Computed values

r2SCAN run on Cd32Hg16Sr16O (space group C2/m, monoclinic), no spin finished: mean atomic volume = 26 Å³ per atom
r2SCAN run on CuMnAs (space group Pnma, orthorhombic), interstitial zinc atom finished: effective volume of one added zinc atom = 37.8 Å³, total magnetic moment of the cell with one extra Zn atom relative to the pristine cell = 0.03 μB
r2SCAN run on BaCrTeO6 (space group C2), (11-1) surface (remark: may be polar) finished: surface energy γ = 0.6 J m⁻²
r2SCAN+rVV10 run on Gd2Na2Sb2Se9 (space group C2/m, monoclinic) (remark: the magnetic order is undecided) finished: maximum on-site magnetic moment = 7.00 μB, spontaneous magnetization = 0.00 T, energy gain of the FM state over the most stable alternative spin configuration = -2 meV per magnetic atom
r2SCAN run on Mn4SiP (space group Pnma, orthorhombic) finished: heat of formation = -0.4 eV atom⁻¹
r2SCAN run on PbCu16B15Se32 (space group I-4) (remark: the magnetic order is undecided) finished: magnetic moment = 0.0 μB per atom
r2SCAN, quasi-harmonic to first order run on CrSi2-type TaGe2 finished: αV/3 at room temperature (r2SCAN) = 9.3 ppm/°C, average linear thermal expansion coefficient from 300 to 1000 K calculated with r2SCAN = 9.7 ppm/°C, Grüneisen γ (300 K, r²SCAN) = 1.81, thermal pressure coefficient αK_T at room temperature calculated with r²SCAN = 4.45 MPa/K
PBEsol run on (103)-oriented AlFe3Si2 surface (space group P4/mmm, tetragonal), no spin finished: WF = 5.0 eV